Calculated properties

According to PBEsol, Rh3AgCu4 [Cm] has a formation energy of 0.14 eV/atom.
According to LDA, CuCoCl₃I [P1, no. 1] (remark: doubtful: it includes the strain energy of another functional's geometry) has a formation energy of -0.57 eV/atom.
According to r2SCAN, BaMgSbH [P4/nmm, no. 129] has a formation energy of -0.88 eV/atom.
At the r2SCAN level, TlSrF₃ [Pm3̄m, no. 221] (remark: doubtful: two programs disagree under PBEsol) shows a formation energy of -3.16 eV/atom.
According to MACE-MPA-0 (machine-learned potential), Ga₂AlAs₃ [Cmc2₁, no. 36] (Cmc21 order with 44% unlike pairs) has a formation energy of -0.40 eV/atom.
According to SCAN+rVV10, ordered PbS₀.₄Se₀.₄Te₀.₂ [C2/m, no. 12] (remark: doubtful: it includes the strain energy of another functional's geometry) has a formation energy of -0.52 eV/atom.
According to PET-MAD-S 1.6 (machine-learned potential), K₂Se₅ (dipotassium pentaselenide) [C2/m, no. 12] has a formation energy of -0.71 eV/atom.
According to r2SCAN, TaTiC [R3m, no. 160] has a formation energy of -0.68 eV/atom.